DFT results

| formula | space group | case | theory | result |
|---|---|---|---|---|
| Si-I | - | H_i-Au_Si pair, charge -1, spin 1/2, about C1 symmetry, nucleus: Si with 4 Si at 2.36 to 2.37 Å, 5.95 Å from the atom with the most spin | r2SCAN on HSE06 geometries | site spin magnetisation (Voronoi-cell integration) 0.037 electrons |
| sinoite (Si2N2O) | - | Cu_Si, charge +1, spin 2, about C1 symmetry, nucleus: Si with 1 O at 1.61 Å and 3 N at 1.71 to 1.74 Å, 3.15 Å from the atom with the most spin, mean of 2 alike | DFT-HSE06 | site spin magnetisation (Voronoi-cell integration) 0.003 electrons; net s-electron spin within the atom's projector augmented-wave sphere -0.004 electrons; spin-up minus spin-down p occupation in the atom's PAW sphere -0.007 electrons; d-projected spin magnetization within the atom's PAW sphere 0.005 electrons |
| alpha-quartz SiO2 | P3221 | C on O's site next to Mg on Si's site, charge -1, spin 1/2, about C1 symmetry, nucleus: Si with 4 O at 1.60 to 1.63 Å, 2.9 Å from the atom with the most spin | PBEsol on HSE06 geometries | site spin magnetisation (Voronoi-cell integration) 0.013 electrons |
| α-Al2O3 | R-3c | Zr_Al, charge 0, spin 1/2, about C1 symmetry, nucleus: Al with 6 O at 1.84 to 1.97 Å, 3.57 Å from the atom with the most spin | DFT-HSE06 | site spin magnetisation (Voronoi-cell integration) 0.001 electrons |